{"compound": "C₁₀H₈N₂S₂", "space_group": "P2₁/c", "system": "at 0.5 GPa", "method": "HSE06+D3", "calculated direct band gap [eV]": 3.945}
{"compound": "NpAsTe", "space_group": "P4/nmm", "method": "DFT-PBEsol", "heat of formation [eV/atom]": -0.5}
{"compound": "Zn₄Cd₆SeSTe₈", "space_group": "P1", "system": "+0.5% biaxial strain in the (001) plane", "method": "DFT-PBEsol", "hole effective mass (harmonic mean over directions) [m₀]": 0.161, "strain energy [meV per atom]": 0.215, "avg. in-plane stress (+ = tension) [GPa]": 0.315}
{"compound": "La4Ag2InGa", "space_group": "R-3m", "method": "DFT-r2SCAN", "electronic density of states near the Fermi level (within about 0.2 eV) [states/eV per atom]": 0.894}
{"compound": "CuAg₃Hg₂Si₂S₈", "space_group": "P1", "method": "BEEF-vdW", "hole effective mass (harmonic mean over directions) [m₀]": 0.729}
{"compound": "AuAgCl₆", "space_group": "P312", "method": "DFT-r2SCAN", "V/N [A^3/atom]": 24}
{"compound": "C6Cl4O2", "space_group": "P21/c", "system": "+0.75% biaxial strain in the (001) plane", "method": "r2SCAN+D3(BJ)", "remark": "doubtful", "hole effective mass (harmonic mean over directions) [m₀]": 2.765}
{"compound": "La₄Ge₂SSe", "space_group": "Cmmm", "system": "at 0.5 GPa", "method": "DFT-HSE06", "electronic density of states near the Fermi level (within about 0.2 eV) [states/eV per atom]": 0.169}